{"formula": "Si2H6* dissociation to SiH3SiH2* and H* on Mo/Si-terminated t-MoSi2(110)", "xc": "harmonic transition-state theory on rev-vdW-DF2", "remark": "this method missed its lab check on barriers; it probably has a faster way to split", "log10 of the reaction probability per collision from the gas (300 °C)": 0.0}
{"formula": "the reaction NH3* → NH2* + H* on Ru(0001) precovered with 1.3 chd per nm²", "case": "1.59 nm² cell, chd: 1,3-cyclohexadiene", "xc": "harmonic transition-state theory on optB88-vdW//rev-vdW-DF2", "remark": "the same calculation in rev-vdW-DF2 missed its lab check on clean surfaces' barriers; the search may have missed a lower arrangement of the layer; any barrier to entering the layer is left out", "log10 of the reaction probability per collision from the gas (300 °C, if the layer doesn't block it)": -3.4}
{"formula": "the reaction Cu(hfac)2* → Cu(hfac)* + hfac* on Al-terminated θ-CuAl2(001) precovered with 2.7 CH3 per nm²", "case": "1.83 nm² cell, hfac: hexafluoroacetylacetonate", "xc": "harmonic transition-state theory on rev-vdW-DF2", "remark": "this method missed its lab check on clean surfaces' barriers; the saddle has no imaginary mode on a rigid slab; the surface itself rearranges; may be too fast, as any rise to the separated fragments isn't counted", "log10 of the reaction probability per collision from the gas (300 °C, if the layer doesn't block it)": 0.0}
{"formula": "MoCl5* → MoCl4* + Cl* on Mo(110) precovered with 5.3 Cl/nm²", "case": "surface cell area 1.12 nm²", "xc": "harmonic transition-state theory on optB88-vdW//rev-vdW-DF2", "remark": "the same calculation in rev-vdW-DF2 missed its lab check on clean surfaces' barriers; the layer rearranges into a higher form than its reference, and a lower one may exist; the barrier may be too low, as DFT didn't follow the whole path", "log10 of the reaction probability per collision from the gas (300 °C, if the layer doesn't block it)": 0.0}